Simulation summary

The (110) surface of TiMoN [I41md] (7.4 Å film) was studied in r²SCAN, where its work function equals 3.45 eV.

monoclinic Pt3Sn4 (001) [C2/m, #12] (10.8 Å thick film) was studied in mBEEF, where its work function equals 4.71 eV.

tetragonal Zr4AuAg (110) [P4/mmm, #123] (6.9 Å thick film) was studied in r²SCAN, where its work function equals 3.74 eV.

Within r²SCAN, triclinic Ag4Al5 (010) [P-1, #2] (8.5 Å thick film) is found to have a work function of 4.20 eV.

Within r2SCAN+rVV10, the (100) face of orthorhombic calcium ferrate(IV) (7.9 Å thick film) is found to have a work function of 5.98 eV.

The (100) surface of Ti5Cu [Cmmm] (4.0 Å film) was studied in GGA-PBEsol, where its work function equals 3.75 eV.

Within HSE06, tetragonal YbNi4P2 (001) [P42/mnm, #136] (3.5 Å thick film) is found to have a work function of 4.04 eV.

Within HSE06, cubic CuZnBi (110) [F-43m, #216] (4.4 Å thick film) is found to have a work function of 3.24 eV.

The (110) surface of Y4CN [Imma] (7.5 Å film) was studied in HSE06, where its work function equals 2.42 eV.

A sheet of HfSbSe4 [C2/m] (1 layer) was studied in r²SCAN (remark: doubtful), where its work function equals 5.72 eV.

Within r²SCAN, trigonal Ru5RhPt2 (11-20) [P3m1, #156] (5.4 Å thick film) is found to have a work function of 4.73 eV.

rhombohedral Ir2CoPt (11-20) [R3m, #160] (4.0 Å thick film) was studied in r²SCAN, where its work function equals 4.79 eV.

tetragonal HfNb2CN2 (110) [I4mm, #107] (8.9 Å thick film) was studied in v2-sregTM, where its work function equals 3.01 eV.

tetragonal TiPd4 (110) [I4/m, #87] (4.4 Å thick film) was studied in r2SCAN+SOC, where its work function equals 4.72 eV.

Within GGA-PBEsol, monoclinic Au3In2Bi2 (110) [C2/m, #12] (8.1 Å thick film) (remark: doubtful: the cells may differ in a second way, such as a distortion that only some of them made, so their differences needn't come from the stated change) is found to have a work function of 4.20 eV.

tetragonal CaNi4Si2 (101) [I4/mcm, #140] (7.6 Å thick film) was studied in GGA-PBEsol, where its work function equals 3.92 eV.

Within r2SCAN+rVV10, cubic MgScIrNi (110) [F-43m, #216] (4.4 Å thick film) is found to have a work function of 3.65 eV.

Within LDA, an isolated sheet of trigonal Nb3S4 [P-3m1, #164] (2-layer) is found to have a work function of 5.89 eV.

Within HISS, rhombohedral Ti2Au2C (10-11) [R-3m, #166] (10.5 Å thick film) is found to have a work function of 3.76 eV.

monoclinic Zn2SnAs3 (010) [Cc, #9] (12.2 Å thick film) was studied in GGA-PBEsol, where its work function equals 5.21 eV.

The (001) surface of HfTa5W6 [Immm] (20.5 Å film) was studied in r²SCAN, where its work function equals 4.91 eV.

tetragonal SrNi2Sb2 (100) [P4/nmm, #129] (4.5 Å thick film) was studied in GGA-PBEsol, where its work function equals 3.81 eV.

Within GGA-PBEsol, rhombohedral ordered Ba2Si0.5Ge0.5 (11-20) [R-3m, #166] (13.9 Å thick film) is found to have a work function of 2.49 eV.

Within BEEF-vdW, tetragonal Sr2YCu3O6 (101) [P4/mmm, #123] (3.6 Å thick film) is found to have a work function of 4.55 eV.

Within GGA-PBEsol, a (100)-oriented slab of YbCu2Si2 (thickness ≈ 8 Å) is found to have a work function of 4.16 eV.

Within rev-vdW-DF2, orthorhombic La2PtPd2 (001) [Immm, #71] (4.0 Å thick film) is found to have a work function of 2.72 eV.

tetragonal SrMg2AuGa (100) [I4mm, #107] (6.6 Å thick film) was studied in TM, where its work function equals 3.30 eV.

Within HSE06, hexagonal CoNiGe (10-10) [P-62m, #189] (11.4 Å thick film) is found to have a work function of 4.57 eV.

Within HSE06, a (001)-oriented slab of Sc2NiAl4Si2 (around 9 Å in thickness, indices relative to the ordered structure's axes) is found to have a work function of 3.19 eV.

Within GGA-PBEsol, the (100) surface of ScAlGe [Cmcm] (3.9 Å film) is found to have a work function of 3.85 eV.

The (10-11) surface of Ir2Cu3 [R-3m] (9.2 Å film) was studied in r2SCAN+SOC, where its work function equals 4.92 eV.

An isolated sheet of monoclinic HfNbSn2S8 [Pm, #6] (2-layer) was studied in r2SCAN+D3(BJ) (remark: doubtful), where its work function equals 5.77 eV.